La$_{4}$Ba$_{2}$As$_{3}$N$_{2}$ (101) surface (space group I4/mmm, tetragonal), 4.8 Å film
functional: r²SCAN
mean distance to the nearest neighbour: 2.606 Å
distance between the film's outermost nuclei: 3.956 Å
shortest distance between two atoms: 2.149 Å

ZrCl (space group P$\bar{3}$m1, trigonal), atomically thin sheet, 1 layer
functional: r2SCAN+D3(BJ)
mean distance to the nearest neighbour: 2.634 Å
height between the outermost atoms: 6.098 Å
lattice constant a: 3.334 Å

Fe5Co4 (space group I4/mmm), (100) surface, 8.4 Å film
functional: r²SCAN
mean distance to the nearest neighbour: 2.391 Å
distance between the film's outermost nuclei: 7.064 Å
shortest distance between two atoms: 2.361 Å

Hf6N5 (space group C2/m), (110) surface, 4.6 Å film
functional: r²SCAN
mean distance to the nearest neighbour: 2.125 Å
distance between the film's outermost nuclei: 3.513 Å
shortest distance between two atoms: 2.084 Å